Computed values

crystal & case & method & remark & result \\
\hline
aqueous Si(OSiH$_{3}$)$_{2}$F-OSiH$_{3}$ + HF$_{2}$⁻ reaction (Si–O cleavage, SiO$_{2}$ cluster model) & 3 further explicit waters, etchant at 1 mol/L, a second alternative to the lowest path found, associative path & ωB97M-V/C-PCM//B3LYP-D4 & this method missed its lab check & effective activation Gibbs energy at 25 °C (maximum rise above the lowest preceding minimum, reactants included) 56.3 kJ/mol \\
the aqueous cleavage of the Si-O bond of SiF3-OSiH3 (a cluster model of SiO2) by HO2⁻ (keeping its O-O bond) & 3 further explicit waters, etchant at 1 mol/L, associative path & ωB97M-V/C-PCM//B3LYP-D4 & this method missed its lab check & activation free energy at 25 °C (largest rise from the reactants or any earlier minimum, on or off the pathway) 66.9 kJ/mol; log₁₀(k$_{TST}$/s⁻¹) per bond (25 °C, [etchant] = 1 M) 1.1 \\
aqueous GeH$_{2}$(SiH$_{3}$)-SiH$_{3}$ + H$_{2}$F$_{3}$⁻ reaction (Ge–Si cleavage, SiGe cluster model) & 3 further explicit waters, etchant at 1 mol/L, direct path with no adduct & PBE0-D3(BJ)/SMD//B3LYP-D4 & this method missed its lab check; ωB97M-V's barriers for Ge and SiGe are far above those from measured etch rates & effective activation Gibbs energy at 25 °C (maximum rise above the lowest preceding minimum, reactants included) 172.2 kJ/mol; log₁₀(k$_{TST}$/s⁻¹) per bond (25 °C, [etchant] = 1 M) -17.4 \\
hydrolysis of the Si–N bond in the silicon nitride cluster model SiF$_{3}$-NHSiH$_{3}$ by water in aqueous solution & 3 further explicit waters, in pure water, associative path & PBE0-D3(BJ)/SMD//B3LYP-D4 & this method missed its lab check; ωB97M-V's Si-N barriers are far below those from measured etch rates & effective activation Gibbs energy at 25 °C (maximum rise above the lowest preceding minimum, reactants included) 29.3 kJ/mol; per-bond log10 TST rate (rate in s⁻¹) in water alone at T = 25 °C 7.7 \\
aqueous cleavage of the Si-O bond of Si(OH)2-O in the ring Si(OH)2O(Si(OH)2O)2 (a cluster model of strained SiO2) by HF & 3 further explicit waters, etchant at 1 mol/L, associative path & ωB97M-V/C-PCM//B3LYP-D4 & this method missed its lab check & effective activation Gibbs energy at 25 °C (maximum rise above the lowest preceding minimum, reactants included) 55.6 kJ/mol; log₁₀(k$_{TST}$/s⁻¹) per bond (25 °C, [etchant] = 1 M) 3.1 \\
Si-Cl acid hydrolysis of Si(SiH$_{3}$)$_{3}$-Cl with H$_{3}$O⁺ (halogen-etched Si cluster model, aqueous) & 3 further explicit waters, etchant at 1 mol/L, associative path & r2SCAN-D4/SMD//B3LYP-D4 & this method missed its lab check; probably too high, as the hydronium must stay beside the bond & effective activation Gibbs energy at 25 °C (maximum rise above the lowest preceding minimum, reactants included) 75.0 kJ/mol; log₁₀(k$_{TST}$/s⁻¹) per bond (25 °C, [etchant] = 1 M) -0.3 \\
reaction in water of the HF$_{2}$⁻ anion with the silicon nitride model compound Si(NH$_{2}$)$_{2}$F-NHSiH$_{3}$ to break the Si–N bond & 3 further explicit waters, etchant at 1 mol/L, an alternative to the lowest path found, associative path & r2SCAN-D4/SMD//B3LYP-D4 & this method missed its lab check; ωB97M-V's Si-N barriers are far below those from measured etch rates & effective activation Gibbs energy at 25 °C (maximum rise above the lowest preceding minimum, reactants included) 57.4 kJ/mol \\
splitting of Si(OH)$_{3}$-OSiH$_{3}$ (model cluster for SiO$_{2}$) at its Si–O bond by aqueous HF with two etchant molecules taking part & 3 further explicit waters, etchant at 1 mol/L, its parts already together, associative path & r2SCAN-D4/SMD//B3LYP-D4 & this method missed its lab check & effective activation Gibbs energy at 25 °C (maximum rise above the lowest preceding minimum, reactants included) 51.8 kJ/mol; log10 k (Eyring, per bond, k in s⁻¹, 25 °C, 1 M preassociated etchant) 3.7 \\
SiH$_{2}$(OH)-Si(SiH$_{3}$)(GeH$_{3}$)$_{2}$/F⁻ etch reaction (SiGe cluster model, Si-Si bond breaking, aqueous) & 3 further explicit waters, etchant at 1 mol/L, associative path & LC-ωPBE-D3(BJ)/SMD//B3LYP-D4 & this method missed its lab check & effective activation Gibbs energy at 25 °C (maximum rise above the lowest preceding minimum, reactants included) 72.8 kJ/mol; log₁₀(k$_{TST}$/s⁻¹) per bond (25 °C, [etchant] = 1 M) 0.0 \\
Si–C cleavage reaction of Si(CH$_{2}$SiH$_{3}$)(OH)$_{2}$-CH$_{2}$SiH$_{3}$ (a cluster modeling SiC or SiCO) with HF in water & 3 further explicit waters, etchant at 1 mol/L, an alternative to the lowest path found, direct path with no adduct & ωB97M-V/SMD//B3LYP-D4 & this method missed its lab check; rough, as a constrained structure stands in for a saddle & effective activation Gibbs energy at 25 °C (maximum rise above the lowest preceding minimum, reactants included) 165.9 kJ/mol \\
aqueous SiH$_{3}$-SnH$_{3}$ + OH⁻ reaction (Si–Sn cleavage, SiGeSn cluster model) & 3 further explicit waters, etchant at 1 mol/L, an alternative to the lowest path found, direct path with no adduct & LC-ωPBE-D3(BJ)/SMD//B3LYP-D4 & this method missed its lab check; a structure keeps a stray imaginary mode & effective activation Gibbs energy at 25 °C (maximum rise above the lowest preceding minimum, reactants included) 62.6 kJ/mol \\
SiH$_{2}$(GeH$_{3}$)-GeH$_{3}$ + H$_{2}$SO$_{5}$ reaction in water (Si–Ge bond oxidation, cluster model of SiGe) & 3 further explicit waters, etchant at 1 mol/L, its parts already together, one-step oxidation & r2SCAN-D4/SMD//B3LYP-D4 & this method missed its lab check; ωB97M-V's barriers for Ge and SiGe are far above those from measured etch rates & effective activation Gibbs energy at 25 °C (maximum rise above the lowest preceding minimum, reactants included) 82.9 kJ/mol; log10 k (Eyring, per bond, k in s⁻¹, 25 °C, 1 M preassociated etchant) -1.7 \\